Simulation summary

A neutral Na-on-As antisite (Na_As) (next to 4 Li and 2 Na) in ordered CsNa0.5Li1.5As in Pm, monoclinic (periodic cell with 32 atoms) was studied in HSE06 (remark: doubtful: the moment doesn't fit the electron count, so bands are partly filled on this k-mesh), where its computed maximum gap around the Fermi energy equals 0.547 eV, its computed ε(lowest unoccupied) − ε(highest occupied) equals 0.000 eV, its net μ_spin per cell equals 1.25 Bohr magnetons and its largest local spin magnetic moment μ_spin equals 0.072 Bohr magnetons. Within vdW-DF3-opt2, Pd2AuCu2 in Cmcm, orthorhombic is found to have a formation energy from the elements of -0.12 eV per atom. the ScInO (10-11) surface in R-3m, rhombohedral (8.9-Å-thick slab) was studied in HSE06, where its computed band gap equals 0.00 eV. Within r2SCAN, a neutral Si vacancy (V_Si) (next to 1 C) in Sn2Si2CGe3 in Cmm2, orthorhombic (periodic cell with 32 atoms) (remark: doubtful: the result may have an error that comes from the set-up or the analysis) is found to have a mean radial shift ⟨Δr⟩ of the defect's first neighbours (negative if inward) of 0.474 Å. Within PET-OMat-S (machine-learned potential), an In dopant on a Bi site (In_Bi) in La3CoBi in R-3m, rhombohedral (1/7 substitution) is found to have an energy of substitution of 0.89 eV. O substituting for N (site 2 of 7) in YSc5AlN7 in Cm (1 in 14) was studied in r²SCAN+D3(BJ), where its energy of substitution equals -2.99 eV. Within PBEsol, the ErTl (110) surface in Pm-3m, cubic (5.3-Å-thick slab) (remark: doubtful) is found to have a density of electronic states g(E) within roughly 0.2 eV on either side of the Fermi level of 4.205 states/eV per atom. Within LDA, a neutral Co-on-Al antisite (Co_Al) (next to 6 Al and 4 Co) in ScCo4Al8 in I4/mmm, tetragonal (supercell size: 26 atoms, reference: pure elements) (remark: doubtful: it includes the strain energy of another functional's geometry) is found to have an energy of formation of 0.71 eV. Within HSE03, the scheelite-type LiBiF4 (101) surface (14.3-Å-thick slab) is found to have a VBM depth below vacuum of 7.64 eV. Within rVV10, a nanosheet of Pd2S3 in Pmmn, orthorhombic (1-layer slab) is found to have a cleavage energy E_cl of 0.32 J m-2. La8Rh3Co in R-3m, rhombohedral was studied in r2SCAN, where its density of electronic states g(E) within roughly 0.4 eV on either side of the Fermi level equals 0.937 states/eV per atom. Within HSE06, a neutral Ge vacancy (site 1 of 2) in GeSi2 in P2/m (48-atom cell, Ge-rich) (remark: doubtful: it includes the strain energy of another functional's geometry) is found to have an energy of formation of 4.15 eV. MgCr5Se8 in F-43m was studied in r2SCAN, where its electron spin polarization in an energy window around E_F equals 99.86 % and its largest local spin magnetic moment μ_spin equals 3.751 Bohr magnetons. Within HSE06, ordered Mg0.5Zn0.5Ag in Fm-3m, cubic is found to have a density of electronic states g(E) within roughly 0.4 eV on either side of the Fermi level of 0.249 states/eV per atom. A sheet of As2O3 was studied in HISS, where its electron affinity χ equals 1.58 eV. the TiVO4 (010) surface in P21/m, monoclinic (5.5-Å-thick slab) was studied in HISS (remark: doubtful: it includes the strain energy of another functional's geometry), where its surface energy equals 0.43 J m-2. A thin film exposing the (11-20) face of ZrTa2WC4 (approximately 8 Å thick) was studied in MS-PBEl, where its work function Φ equals 3.67 eV. Within HSEsol, the RuCoGaGe (110) surface in F-43m, cubic (6.2-Å-thick slab) (remark: doubtful: it includes the strain energy of another functional's geometry) is found to have a surface energy of 1.68 J m-2. Within vdW-DF-cx, neutral interstitial Sn (Sn_i) in Mg6CoSn2 in P-62m, hexagonal (periodic cell with 27 atoms) is found to have a density of electronic states g(E) within roughly 0.4 eV on either side of the Fermi level of 0.394 states/eV per atom, an electron spin polarization in an energy window around E_F of -3.24 %, a net μ_spin per cell of 0.421 Bohr magnetons and a largest local spin magnetic moment μ_spin of 0.272 Bohr magnetons. the PtNi2Ge4 (0001) surface in R-3m, rhombohedral (16.9-Å-thick slab) was studied in r2SCAN, where its work function Φ equals 4.22 eV. Within HSE06, ordered Hf0.5Zr4.5Ga3O in Amm2, orthorhombic (closely spaced impurity pair) is found to have a density of electronic states g(E) within roughly 0.4 eV on either side of the Fermi level of 0.418 states/eV per atom. A Te dopant on a Sb site (Te_Sb) in ordered Sc2As0.5Sb0.5Bi in P2/m, monoclinic (1/4 substitution) was studied in HSE06, where its density of electronic states g(E) within roughly 0.4 eV on either side of the Fermi level equals 0.174 states/eV per atom. AgInSn in R3m was studied in r2SCAN, where its formation energy from the elements equals 0.13 eV per atom. Within LDA, a neutral In vacancy (V_In) (site 2 of 7) in In7NAs6 in R3m, rhombohedral (supercell size: 42 atoms, reference: pure elements) (remark: doubtful: it includes the strain energy of another functional's geometry) is found to have an energy of formation of 2.57 eV. Within r2SCAN, the neutral H interstitial (H_i) in Ga3BNAs3 in P1, triclinic (periodic cell with 32 atoms) is found to have a density of electronic states g(E) within roughly 0.4 eV on either side of the Fermi level of 0.109 states/eV per atom. A (10-10) film of MgCd2S3 (about 10 Å thick ({211} on the underlying cubic axes)) was studied in HSE06, where its computed smallest direct gap equals 1.468 eV. Within r²SCAN+D3(BJ), the Ga3Al2N2P3 (100) surface in I-4m2, tetragonal (7.2-Å-thick slab) (remark: doubtful: the cells may differ in a second way, such as a distortion that only some of them made, so their differences needn't come from the stated change) is found to have a surface energy of 1.07 J m-2. Ti3VB4 in Cm, monoclinic was studied in MACE-MPA-0 (machine-learned potential), where its average volume per atom equals 10.1 Å³/atom. A Rh dopant on a Pt site (Rh_Pt) in TiPtS4 in P-3m1, trigonal (1/6 substitution) was studied in r²SCAN+D3(BJ), where its computed ε(lowest unoccupied) − ε(highest occupied) equals 0.000 eV. Within HLE17, the BiAlTe3 (010) surface in P21/m, monoclinic (12.4-Å-thick slab) is found to have a VBM depth below vacuum of 6.31 eV. Within LDA, the RhPt4Al5 (101) surface in P4/m, tetragonal (5.6-Å-thick slab) is found to have a computed band gap of 0.00 eV. A neutral Ga vacancy (V_Ga) in full-Heusler HfCo2Ga (periodic cell with 32 atoms) was studied in r2SCAN, where its mean radial shift ⟨Δr⟩ of the defect's first neighbours (negative if inward) equals 0.028 Å and its maximum host-atom displacement equals 0.046 Å.